Simulation summary

r2SCAN predicts that Ni2GeSi [Pmc21] (remark: doubtful: the k-mesh, or the interpolation on it, may be too coarse) has a density of states within about 0.2 eV of the Fermi energy of 0.280 states/eV per atom.
LDA gives Sc3Sn3Si2 [P-62m, No. 189] (shear strain of +5.4% between the [1-100] and [11-20] directions) a density of states within about 0.2 eV of the Fermi energy of 0.496 states/eV per atom.